We ran PBEsol on NiGe3Se2Te2 [Cm] and found that its avg. NN distance at the Ni site (6 neighbors) is 2.589 angstrom.